First-principles data

Eu1 O4 S1 (space group P4/n) by r2SCAN+rVV10 -> formation energy -2.34 eV per atom
Al1 C1 V3 (space group Pm-3m) by r2SCAN -> formation energy -0.36 eV per atom
Ca1 Hg1 Zn1 (space group P-6m2) by r2SCAN -> formation energy -0.44 eV per atom
CsSnCl3 (space group R-3c) by PBE -> formation energy -1.48 eV per atom
In1 La6 Mg1 (space group Fm-3m) by r2SCAN -> formation energy -0.20 eV per atom
F3 V1 (space group R-3c) by PBE -> formation energy -2.87 eV per atom [experiment: formation enthalpy -1297 kJ/mol (298.15 K)]
As2 Sc1 Te2 V1 (space group Imm2) by r2SCAN -> formation energy -0.66 eV per atom
B1 Ge3 Hf1 Ta4 (space group P-31m), spin polarisation off by PBE -> formation energy -0.51 eV per atom
α-KTe by PBE -> formation energy -0.85 eV per atom
O11 Ti6 (space group Pm) by r2SCAN+U -> formation energy -3.19 eV per atom [experiment: O11 Ti6 (P-1): formation enthalpy -5248.1 kJ/mol (298 K)]
Fe3 Li2 Ni9 P7 (space group P-6) by r2SCAN -> formation energy -0.60 eV per atom
Os1 Ta1 (space group P4/nmm) by PBE -> formation energy -0.22 eV per atom
CsBaAs (space group P4/nmm) by PBE -> formation energy -0.77 eV per atom
Cl6 Mn1 Pd1 Tl2 (space group P4/mbm) by r2SCAN+U -> formation energy -1.17 eV per atom
Hf3B4Bi3 (space group P-3m1) by r2SCAN+rVV10 -> formation energy -0.61 eV per atom
As1 Ge4 Te5 (space group C2/m) by r2SCAN+rVV10 -> formation energy -0.01 eV per atom